Calculated properties

According to PET-OMat-S+D3(BJ) (machine-learned potential), trigonal InGa₃Se₄ [No. 156] has a lowest optical phonon at the zone centre (negative if imaginary) of 20.28 cm⁻¹.